Calculated properties

formula	space group	system	functional	remark	result
wurtzite aluminum nitride	-	As_Al defect, charge -3, spin 1/2, about C1 symmetry, nucleus: Al with 4 N at 1.87 to 1.95 Å and 1 As at 2.52 Å, 2.52 Å from the atom with the most spin	HSE06 hybrid DFT	this charge is never the stable one	²⁷Al C_Q -4.62 MHz; η_Q 0.41; ∫(ρ↑ − ρ↓) dV over the atom's Voronoi cell 0.088 electrons; s contribution to the site's PAW-sphere spin magnetisation 0.003 electrons; integrated p spin density inside the atomic PAW sphere 0.017 electrons; N_d↑ − N_d↓ in the atom's PAW sphere 0.014 electrons
(111) slab in vacuum with 5 cation layers cleaved from bulk cubic HfO₂ (space group P-43m)	-	2 × (O → NH) per face per cell, cell area 44 Å²	r²SCAN+rVV10	not checked against measurements; the film left that phase as it relaxed, and what it became depends on the search	excess stress per surface in the direction of the 7.16 Å cell edge (positive values tensile) 1.17 N/m; excess in-plane normal force per unit width per face perpendicular to the 7.16 Å cell edge (positive in tension) 1.86 N/m; magnitude of the excess shear stress per face along the 7.16 Å cell edge 1.49 N/m
tantalum hemicarbide	#164	Si_Ta defect	r2SCAN meta-GGA	not checked against measurements	heat of solution of silicon (references: bulk Si and bulk Ta) 3.15 eV
(0001)-oriented wurtzite-type Al₀.₆₇Sc₀.₃₃N between Ti(0001) electrodes at zero bias	-	8 cation planes thick, ordered alloy with zigzag chains of the rarer cation, hcp Ti strained to fit the film, single domain, planes counted from the interface that the polarization points away from	r²SCAN+rVV10	not checked against measurements; an electrode reconstructed; an interface reacted	out-of-plane polar off-centering of cations relative to anions in cation plane 7 0.57 Å; out-of-plane polar off-centering of cations relative to anions in cation plane 8 -2.29 Å
AlN (wurtzite), Ca content 8.33% and Ti content 8.33% of cation sites	-	film orientation (0001), +3% biaxial strain, Al₄₀Ca₄Ti₄N₄₈ simulation cell, one quasi-random structure	r2SCAN meta-GGA	not checked against measurements	lattice parameter a 3.279 Å; c-axis lattice constant 4.902 Å
clean alpha-Al₂O₃ (0001)	-	ordered monolayer of the phosphonic acid C11H23O3P (R-PO(OH)2 → RPO3H* + H*, R = undec-10-enyl, H* on a surface anion)	r²SCAN+rVV10 on rev-vdW-DF2 geometries	this kind of calculation missed its lab check; at one density or more, protons moved, so the layer isn't quite the equation's product; at one density or more, includes a rearrangement of the surface	most stable coverage by energy per molecule (among 2.56, 3.41 and 5.11) 2.56 molecules/nm²
metal–insulator–metal stack of a-Ta₂O₅ between TiN(001) electrodes, with 5.2 more O atoms per nm²	-	interface index 2	LAK	one small model of the interface; the same calculation in HSE06 failed its lab check on electron barriers	valence band offset between the electrode Fermi level and the oxide VBM 2.16 eV
a-Ga-Zn-O (cation ratio Ga:Zn = 1:2)	-	Zn atom (neighbours O at 1.82, 1.84 and 2.23 Å; nearest metal Zn at 3.05 Å; 2.23 Å from the defect) at an O vacancy (charge +2; the missing O was bonded to 1 Ga and 3 Zn; nearest metals Ga at 2.1 Å, Zn at 2.2 Å, Zn at 2.4 Å, Zn at 3.1 Å and Zn at 3.1 Å)	r2SCAN meta-GGA	not checked against measurements; a learned potential made the glass; without the cell's charged background, about 0.2 eV higher per unit of positive charge; with the core hole its sign may differ	initial-state Zn 1s core-level binding energy shift relative to the Zn average in the defect-free film 1.39 eV; initial-state contribution to the Zn 1s binding energy shift, referenced to the same atom with no defect present 1.16 eV
Ir(PF₃) adsorbed on the Al/Ir-terminated IrAl(110) surface	-	-	optB88-vdW//rev-vdW-DF2	the same calculation in rev-vdW-DF2 missed its lab check	E_f (vs. Ir(s), HF(g), PH₃(g), H₂(g)) -1.99 eV
cyclo[CH(O)CH₂CH₂CHCHCH]_ads → cyclo[CCHCH(O)CH₂CH₂CH]_ads + H_ads at the tungsten (110) surface	-	-	harmonic transition-state theory on optB88-vdW//rev-vdW-DF2	the same calculation in rev-vdW-DF2 missed its lab check on barriers	log10 of the forward rate constant in s⁻¹ at 200 °C 9.4; log10 of the forward rate constant in s⁻¹ at 300 °C 10.1; log10 of the forward rate constant in s⁻¹ at 400 °C 10.6; log10 of the site-normalized backward rate constant in s⁻¹ at unit coverages, 300 °C 4.4
isolated slab with 8 metal-atom layers built from bulk P21/c ZrO₂ in the (-101) orientation	-	surface peroxide formed by adding 1 O to each face of the 35 Å² cell	HSE06 on r²SCAN+rVV10 geometries	this method missed its lab check; the k-mesh can miss a band edge	IP (bulk VBM, higher-vacuum-level side) 9.01 eV; IP (bulk VBM, lower-vacuum-level side) 7.77 eV
aqueous cleavage of the Si-O bond of Si(CH3)3-OSi(OH)3 (a cluster model of a silylated oxide or low-k film) by HO2⁻ (keeping its O-O bond)	-	1 M etchant, 3 more waters treated explicitly, associative channel	LC-ωPBE-D3(BJ)/SMD//B3LYP-D4	this method missed its lab check; the change with temperature is unreliable	log10 of the reaction rate per bond in 1/s from the Eyring equation at 80 °C with 1 M etchant 0.5
clean NiAl(110) slab	-	C atom (bonded to 3 H and Al; one of 2 alike) of intact adsorbed AlMe3, adsorbed at a surface density of 1.08 × 10¹⁴ per cm²	r²SCAN ΔSCF on r²SCAN+rVV10 geometries	its lab check passed, but had no case like this	binding energy E_b of the carbon 1s level with respect to the Fermi energy after calibration to one experimental line 282.73 eV
pair of neutral Ru and Os atoms in vacuum	-	lowest-lying state found, classical elastic scattering, repulsive part of the interaction, vs. relative kinetic energy	scalar-relativistic r²SCAN	not checked against measurements	transport cross section at 100 eV 4.76 Å²; transport cross section at 300 eV 3.28 Å²; transport cross section at 1000 eV 1.98 Å²; transport cross section at 3000 eV 1.12 Å²
one Pd atom on free-standing monolayer h-BN with a six-atom hole (one ring)	-	-	HSE06+rVV10 on r²SCAN+rVV10 geometries	the same calculation in r2SCAN+rVV10 missed its lab check	adsorption energy at the most stable site, relative to the isolated atom (positive = bound) 5.29 eV; energy of the lowest-energy site referenced to the adatom on the pristine sheet -4.30 eV
amorphous Rh80B20	-	melt-quenched	r²SCAN on PBEsol geometries	a learned potential made the glass	electronic density of states at the Fermi energy 1.1 states/(eV atom)
0.25 ML O(fcc)/Ir(111)-(2×2)	-	Si atom (in C6H19N3Si; bonded to 3 N, and to O of the surface) of reacted SiH(NMe2)3 (rearranged), adsorbed at a surface density of 0.98 × 10¹⁴ per cm²	r²SCAN ΔSCF on r²SCAN+rVV10 geometries	not checked against measurements; other products may be lower; the hole is probably overscreened in this small cell	core-level Si 2p3/2 binding-energy shift (relative to Si bonded to H and 3 N in gaseous SiH(NMe2)3, after adding the adsorbate-free surface's work function) 1.51 eV; final-state (screening) part of the Si 2p3/2 shift (relative to Si bonded to H and 3 N in gaseous SiH(NMe2)3, after adding the adsorbate-free surface's work function) -1.81 eV
fourth intermediate in the aqueous oxidation of the Ge-Sn bond of GeF3-SnH3 (a cluster model of GeSn) by H2O2	-	3 further explicit waters, etchant at 1 mol/L, multistep oxidation; at this point: with the bond broken and nothing in its place	ωB97M-V/SMD//B3LYP-D4	-	IAO atomic charge at the Ge centre 1.00 e; IAO charge on the leaving Sn 1.09 e
O vacancy near the interface of HfO₂/SiO₂ on the (110) surface of Si	-	in SiO₂ (amorphous), 2.5 Å away from its boundary with the upper (110) side of the Si slab, interface no. 1, site with 2-fold silicon coordination	HSE06 hybrid DFT	one site in one model; one charge is only metastable; not converged with the cell's size; this method missed its lab check; includes rebonding	ΔQ between the relaxed geometries of charge states +2 and 0 28.6 amu^½ Å
single Y atom on freestanding 1H-phase WS₂ monolayer with both S atoms removed from each of two neighbouring columns	-	as adsorbed	r²SCAN+rVV10	-	Bader charge on the Y atom 1.64 e; Y magnetic moment (Hirshfeld) 0.07 Bohr magnetons; M_tot 1 Bohr magnetons; distance of closest approach between Y and S atoms 2.72 Å; distance of closest approach between Y and W atoms 2.83 Å
dissociation of SiI₄ into SiI₃ and I in the gas phase	-	-	CCSD(T)//ωB97X-D3(BJ)	not checked against measurements	bond dissociation energy at 0 K 2.73 eV
amorphous In-Ga-Zn oxide (In:Ga:Zn = 2:3:1)	-	O atom (neighbours Ga at 1.84 Å (which has 4 O), Ga at 1.90 Å (5 O), Ga at 2.16 Å (4 O), Ga at 2.25 Å (5 O); 2.34 Å from the defect) at an O vacancy (charge +1; the missing O was bonded to 1 In, 2 Ga and 1 Zn; nearest metals Ga at 1.8 Å, Ga at 2.3 Å, In at 2.3 Å, Zn at 2.8 Å and Ga at 3.4 Å)	r2SCAN meta-GGA	a learned potential made the glass; this form is never the stable one in HSE06	atomic s spin population ρ_s in the PAW sphere 0.005 electrons; p component of the local spin magnetization in the PAW sphere 0.043 electrons
δ-ZnCl₂ (100) slab	-	reaction Zn(OCH3)* + Cl* → Zn vacancy + ZnCl(OCH3)(g) at a top Zn atom (originally bonded to 4 Cl), simulation cell with a 1.82 nm² cross-section parallel to the surface	HSE06-D3(BJ)//r²SCAN+rVV10	not checked against measurements	desorption energy of the volatile etch product 3.04 eV
dissociation of adsorbed SiCl₃N(CH₃)₂ into adsorbed N(CH₃)₂ and SiCl₃ on Si-terminated hexagonal MoSi₂(10-11)	-	-	RPBE//rev-vdW-DF2	the reactant is unbound in this method, so this means little	barrier height from the adsorbed reactant to the transition state 1.60 eV